Simulation summary

compound  system  theory  remark  result
Rh(CF$_{3}$C(O)CC(CF$_{3}$)O) fragment adsorbed on the (111) surface of rhodium  -  optB88-vdW//rev-vdW-DF2  the same calculation in rev-vdW-DF2 missed its lab check  formation energy w.r.t. Rh(s) + H$_{2}$O(g) + CH$_{4}$(g) + HF(g) + H$_{2}$(g) 9.84 eV
(N$_{2}$)_i in a-InZnO (In:Zn = 5:1)  at a site beside a void where it rests at charge 0 as an N2 molecule, with N bonded to In at 2.63 Å, and N bonded to In at 2.62 Å, Fermi level at the conduction band minimum, against N2 gas  HISS  a learned potential made the glass; not checked against measurements; without dispersion; one site in one model  energy required to form the defect in charge state 0 1.77 eV
atomic C adsorbed on Mo/N-terminated β-Mo2N(001)  -  rev-vdW-DF2  this method missed its lab check  formation energy referenced to gas-phase CH$_{4}$ and H$_{2}$ 0.55 eV
Cp adsorbed on Mo(110) precovered with 10.7 O per nm²  supercell area of 1.12 nm²  optB88-vdW//rev-vdW-DF2  the same calculation in rev-vdW-DF2 missed its lab check on clean surfaces; the layer has a lower arrangement that the search missed  formation energy referenced to gas-phase CH$_{4}$ and H$_{2}$ 4.27 eV; change in adsorption energy relative to the clean surface (positive = weaker binding) 0.64 eV
Nb(CH$_{2}$)* on Si-terminated NbSi$_{2}$(10-12)  -  rev-vdW-DF2  this method missed its lab check  E$_{f}$ [reference phases: Nb(s), CH$_{4}$(g), H$_{2}$(g)] 0.76 eV
Ru(Me-amd) adsorbed on Ru(10-15)  Me-amd: N,N'-dimethylacetamidinate  optB88-vdW//rev-vdW-DF2  the same calculation in rev-vdW-DF2 missed its lab check  ΔE$_{form}$ (ref. Ru(s), CH$_{4}$(g), NH$_{3}$(g), H$_{2}$(g)) 2.37 eV
CH$_{3}$C(CH$_{2}$)N(ads) on NiSi(111) with Ni/Si termination  -  rev-vdW-DF2  this method missed its lab check  E$_{f}$ [CH$_{4}$(g)/NH$_{3}$(g)/H$_{2}$(g) reference] 1.74 eV
IrCl adsorbed on Ir(111) precovered with 9.7 O per nm²  1.03 nm² cell  r2SCAN+rVV10//rev-vdW-DF2  the same calculation in rev-vdW-DF2 missed its lab check on clean surfaces; the layer rearranges into a higher form than its reference, and a lower one may exist; the search may have missed a lower arrangement of the layer  E$_{f}$ [reference phases: Ir(s), HCl(g), H$_{2}$(g)] 0.44 eV; change in adsorption energy relative to the clean surface (positive = weaker binding) 0.49 eV
an N vacancy near the interface of Si4O5N2 on Si(001)  3.4 Å into the amorphous Si4O5N2 from interface 1, at a site bonded to 3 Si, Fermi level at the VBM of Si, against N2 molecules  HISS  one site in one model; not checked against measurements  formation energy of the 0 charge state 3.89 eV; formation energy of the -1 charge state 5.09 eV
Hf(HN(CH3)2)Cp(NH) adsorbed on Hf/N-terminated HfN(100)  -  RPBE//rev-vdW-DF2  the same calculation in rev-vdW-DF2 missed its lab check; the program warned about an electronic state  ΔE$_{form}$ (ref. Hf(s), CH$_{4}$(g), NH$_{3}$(g), H$_{2}$(g)) 7.26 eV
SiH2N(CH3)2 adsorbed on Ru/Si-terminated CsCl-type RuSi(110)  -  r2SCAN+rVV10//rev-vdW-DF2  the same calculation in rev-vdW-DF2 missed its lab check  formation energy referenced to gas-phase CH$_{4}$, NH$_{3}$, SiH$_{4}$ and H$_{2}$ -0.22 eV
nitrogen incorporated in place of oxygen in an amorphous oxide of In, Ga and Zn in the atomic ratio 5:1:3  in place of O that had bonds to Ga (1.92 Å), Zn (2.14 Å) and In (2.26 and 2.28 Å), n-type limit (E$_{F}$ at CBM), ½N$_{2}$ and ½O$_{2}$ reservoirs  HSE06  a learned potential made the glass; not checked against measurements, and a related check on crystals missed; one site in one model  energy required to form the defect in charge state +1 4.94 eV; energy required to form the defect in charge state -1 3.71 eV
CH$_{3}$C(CH$_{3}$)N adsorbate on W(110)  -  r2SCAN+rVV10//rev-vdW-DF2  the same calculation in rev-vdW-DF2 missed its lab check  E$_{f}$ [CH$_{4}$(g)/NH$_{3}$(g)/H$_{2}$(g) reference] 0.69 eV
cyclic fragment cyclo[CH$_{2}$CH$_{2}$CH$_{2}$CH$_{2}$CH] on the Si-terminated IrSi(011) slab (cell axes b < a < c)  -  r2SCAN+rVV10//rev-vdW-DF2  the same calculation in rev-vdW-DF2 missed its lab check  formation energy referenced to gas-phase CH$_{4}$ and H$_{2}$ 3.19 eV
SiH$_{3}$ on Si-terminated tetragonal MoSi$_{2}$(112) with 16.9 preadsorbed Si atoms/nm²  supercell area of 1.24 nm²  r2SCAN+rVV10//rev-vdW-DF2  the same calculation in rev-vdW-DF2 missed its lab check on clean surfaces; the surface itself rearranges; the layer rearranges into a lower form than its reference; the layer has a lower arrangement that the search missed  formation energy referenced to gas-phase SiH$_{4}$ and H$_{2}$ -1.00 eV; change in adsorption energy relative to the clean surface (positive = weaker binding) -0.15 eV
cyclo[C(CH3)(SiH2)CHCHCHCH] adsorbed on Sc/Si-terminated ScSi(010) (axes c < a < b)  -  r2SCAN+rVV10//rev-vdW-DF2  the same calculation in rev-vdW-DF2 missed its lab check; the program warned about an electronic state  E$_{f}$ [CH$_{4}$(g)/SiH$_{4}$(g)/H$_{2}$(g) reference] 5.57 eV